Computed values

SiON wet-etch step in which H3PO4 and H3O⁺ jointly cleave the Si-O bond of the model cluster Si(NH2)2(OH)-OSiH3 in water, 3 additional explicit water molecules, 1 M preassociated etchant, associative pathway by ωB97M-V/SMD//B3LYP-D4 (remark: this method missed its lab check) → electronic energy of the sixth intermediate relative to the separated reactants (adduct) -164.2 kJ/mol, electronic energy of the seventh transition state relative to the separated reactants (H transfer) -146.3 kJ/mol, electronic energy of the seventh intermediate relative to the separated reactants (adduct) -159.5 kJ/mol, electronic energy of the eighth transition state relative to the separated reactants (Si-O breaks) -136.7 kJ/mol, electronic energy of the post-reaction complex with respect to the separated reactants -165.1 kJ/mol